Simulation summary

With SevenNet-l3i5 (machine-learned potential), we obtain for an ultrathin sheet of OSn (-1% biaxial strain in its plane) a lowest q = 0 optical phonon frequency ν_opt (minus sign if imaginary) of 93.81 cm^-1.